Relaxed structures from a DFT study of a free-standing 0.74 nm thick (010) film of Ni2Si (Pnma); 4 atomic layers

They can include metastable forms, forms that only their symmetry keeps from distorting, and reference structures, such as a clean host or a free molecule. Many lattices were held, and may come from another functional.

A film (16 Ni and 8 Si atoms), relaxed in PBEsol:
24
Lattice="4.9354 0 0 0 7.0085 0 0 0 20.5" pbc="T T F"
Si 0.925 0.531 7.428
Si 3.393 2.973 7.428
Ni 3.305 0.649 7.523
Ni 0.837 2.856 7.523
Ni 2.619 5.123 7.557
Ni 0.152 5.389 7.557
Si 1.425 4.263 9.254
Si 3.893 6.25 9.254
Ni 4.777 1.482 9.375
Ni 2.309 2.023 9.375
Ni 4.076 3.918 9.376
Ni 1.608 6.595 9.376
Ni 3.327 0.414 11.124
Ni 0.86 3.091 11.124
Ni 2.626 4.986 11.125
Ni 0.158 5.527 11.125
Si 1.043 0.758 11.246
Si 3.51 2.746 11.246
Ni 4.784 1.619 12.943
Ni 2.316 1.885 12.943
Ni 4.099 4.153 12.977
Ni 1.631 6.36 12.977
Si 1.542 4.036 13.072
Si 4.01 6.477 13.072

A film (16 Ni and 8 Si atoms), relaxed in r2SCAN:
24
Lattice="4.9354 0 0 0 7.0085 0 0 0 20.5" pbc="T T F"
Si 0.884 0.477 7.415
Si 3.351 3.027 7.415
Ni 3.268 0.72 7.525
Ni 0.801 2.784 7.525
Ni 2.597 5.169 7.548
Ni 0.129 5.344 7.548
Si 1.421 4.247 9.23
Si 3.889 6.266 9.23
Ni 4.779 1.47 9.402
Ni 2.311 2.034 9.402
Ni 4.073 3.912 9.371
Ni 1.605 6.601 9.371
Ni 3.33 0.408 11.129
Ni 0.862 3.096 11.129
Ni 2.624 4.974 11.098
Ni 0.157 5.539 11.098
Si 1.047 0.743 11.27
Si 3.514 2.761 11.27
Ni 4.806 1.665 12.952
Ni 2.339 1.839 12.952
Ni 4.135 4.225 12.975
Ni 1.667 6.288 12.975
Si 1.584 3.981 13.085
Si 4.052 6.532 13.085
